{"compound": "Rh3Zr3Hf2", "space_group": "Immm, no. 71", "method": "r2SCAN meta-GGA", "real relative permittivity (n² − k²) at 633 nm": -6.5, "imaginary part of the dielectric function at 633 nm": 20}
{"compound": "PtBiSe", "space_group": "P3m1, no. 156", "method": "r2SCAN meta-GGA", "real relative permittivity (n² − k²) at 633 nm": 0.91, "imaginary part of the dielectric function at 633 nm": 18}
{"compound": "MoW2TaB4", "space_group": "Pmm2, no. 25", "method": "r2SCAN meta-GGA", "real relative permittivity (n² − k²) at 633 nm": -3.9, "imaginary part of the dielectric function at 633 nm": 17}
{"compound": "Zn2CuPt3", "space_group": "P4/mmm, no. 123", "method": "r2SCAN meta-GGA", "real relative permittivity (n² − k²) at 633 nm": -4.4, "imaginary part of the dielectric function at 633 nm": 17}
{"compound": "Ga3Ni2La3", "space_group": "C2/m, no. 12", "method": "r2SCAN meta-GGA", "real relative permittivity (n² − k²) at 633 nm": -2.6, "imaginary part of the dielectric function at 633 nm": 22}
{"compound": "L12 Cu3Au", "space_group": "Pm-3m", "method": "r2SCAN meta-GGA", "real relative permittivity (n² − k²) at 633 nm": -10, "imaginary part of the dielectric function at 633 nm": 8.9}
{"compound": "AuCoTe4", "space_group": "C2/m, no. 12", "method": "r²SCAN+rVV10", "real relative permittivity (n² − k²) at 633 nm": -7.7, "imaginary part of the dielectric function at 633 nm": 26}
{"compound": "AuIrNb2", "space_group": "P4/mmm, no. 123", "method": "r2SCAN meta-GGA", "real relative permittivity (n² − k²) at 633 nm": -2.6, "imaginary part of the dielectric function at 633 nm": 24}
{"compound": "Cd5Ac", "space_group": "P6/mmm, no. 191", "method": "r2SCAN meta-GGA", "real relative permittivity (n² − k²) at 633 nm": -6.0, "imaginary part of the dielectric function at 633 nm": 30}
{"compound": "Mo2Ti4Si3C3", "space_group": "C2/c, no. 15", "method": "r2SCAN meta-GGA", "real relative permittivity (n² − k²) at 633 nm": 2.7, "imaginary part of the dielectric function at 633 nm": 18}
{"compound": "Ag6SrBa2", "space_group": "P6/mmm, no. 191", "method": "r2SCAN meta-GGA", "real relative permittivity (n² − k²) at 633 nm": -8.2, "imaginary part of the dielectric function at 633 nm": 13}
{"compound": "Pt2Ge3", "space_group": "R-3c, no. 167", "method": "r2SCAN meta-GGA", "real relative permittivity (n² − k²) at 633 nm": 0.22, "imaginary part of the dielectric function at 633 nm": 21}
{"compound": "AuGa2", "space_group": "Fm-3m", "method": "r2SCAN meta-GGA", "real relative permittivity (n² − k²) at 633 nm": -3.0, "imaginary part of the dielectric function at 633 nm": 19}
{"compound": "AgInSn2", "space_group": "R3m", "method": "r2SCAN meta-GGA", "real relative permittivity (n² − k²) at 633 nm": -19, "imaginary part of the dielectric function at 633 nm": 18}
{"compound": "CaRh3Si2", "space_group": "Imma", "method": "r2SCAN meta-GGA", "real relative permittivity (n² − k²) at 633 nm": -0.98, "imaginary part of the dielectric function at 633 nm": 15}
{"compound": "NbCr2Ni9", "space_group": "P4/mmm", "method": "r2SCAN meta-GGA", "real relative permittivity (n² − k²) at 633 nm": 1.5, "imaginary part of the dielectric function at 633 nm": 41}
{"compound": "Ru5Mo2W", "space_group": "Fmm2, no. 42", "method": "r2SCAN meta-GGA", "real relative permittivity (n² − k²) at 633 nm": 4.6, "imaginary part of the dielectric function at 633 nm": 40}
{"compound": "Zn2Ca3", "space_group": "P42/mnm, no. 136", "method": "r2SCAN meta-GGA", "real relative permittivity (n² − k²) at 633 nm": -13, "imaginary part of the dielectric function at 633 nm": 8.0}
{"compound": "TaZrB4", "space_group": "P6/mmm, no. 191", "method": "r2SCAN meta-GGA", "real relative permittivity (n² − k²) at 633 nm": -6.5, "imaginary part of the dielectric function at 633 nm": 16}
{"compound": "La5Ga4Al", "space_group": "P4/mmm", "method": "r2SCAN meta-GGA", "real relative permittivity (n² − k²) at 633 nm": -2.9, "imaginary part of the dielectric function at 633 nm": 22}
{"compound": "HfRh5P", "space_group": "P4/mmm", "method": "r2SCAN meta-GGA", "real relative permittivity (n² − k²) at 633 nm": 5.4, "imaginary part of the dielectric function at 633 nm": 18}
{"compound": "Sn2ZnMg2", "space_group": "Ibam, no. 72", "method": "r2SCAN meta-GGA", "real relative permittivity (n² − k²) at 633 nm": 4.4, "imaginary part of the dielectric function at 633 nm": 26}
{"compound": "Sn2InSe3", "space_group": "I4/mmm, no. 139", "method": "r²SCAN+rVV10", "real relative permittivity (n² − k²) at 633 nm": 10, "imaginary part of the dielectric function at 633 nm": 25}
{"compound": "PtPd4MnP", "space_group": "P4/mmm, no. 123", "method": "r2SCAN meta-GGA", "real relative permittivity (n² − k²) at 633 nm": -1.5, "imaginary part of the dielectric function at 633 nm": 29}
{"compound": "Zr5AlSn3", "space_group": "P63/mcm", "method": "r2SCAN meta-GGA", "real relative permittivity (n² − k²) at 633 nm": 6.4, "imaginary part of the dielectric function at 633 nm": 20}
{"compound": "ordered Ba0.5Ca0.5Pd2Sn", "space_group": "P-6m2, no. 187", "method": "r2SCAN meta-GGA", "real relative permittivity (n² − k²) at 633 nm": -3.0, "imaginary part of the dielectric function at 633 nm": 6.0}
{"compound": "SnCu4Ca2Sb3", "space_group": "P-4m2, no. 115", "method": "r2SCAN meta-GGA", "real relative permittivity (n² − k²) at 633 nm": 10, "imaginary part of the dielectric function at 633 nm": 10}
{"compound": "Rh3Fr2O4", "space_group": "Fmmm, no. 69", "method": "r2SCAN meta-GGA", "real relative permittivity (n² − k²) at 633 nm": 0.46, "imaginary part of the dielectric function at 633 nm": 2.2}
{"compound": "Au7Ca3Si4", "space_group": "Imm2, no. 44", "method": "r2SCAN meta-GGA", "real relative permittivity (n² − k²) at 633 nm": -1.0, "imaginary part of the dielectric function at 633 nm": 21}
{"compound": "Ag3PtSc4", "space_group": "P4/mmm, no. 123", "method": "r2SCAN meta-GGA", "real relative permittivity (n² − k²) at 633 nm": -3.2, "imaginary part of the dielectric function at 633 nm": 6.5}
{"compound": "Sn2CuHf", "space_group": "P4/nmm, no. 129", "method": "r2SCAN meta-GGA", "real relative permittivity (n² − k²) at 633 nm": 5.3, "imaginary part of the dielectric function at 633 nm": 25}
{"compound": "Zn4PtRhSi2", "space_group": "P-6m2, no. 187", "method": "r2SCAN meta-GGA", "real relative permittivity (n² − k²) at 633 nm": 8.5, "imaginary part of the dielectric function at 633 nm": 14}